First-principles data

Task: estimate the r²SCAN on HSE06 geometries result for Fe on Si's site in 4H-SiC [P63mc] (4H polytype, charge 0, spin 2, on the hexagonal site of Si, about Cs symmetry).
Answer: total spin population on the C atoms 0.36 electrons, total spin population on the Fe atoms 3.37 electrons and total spin population on the Si atoms 0.27 electrons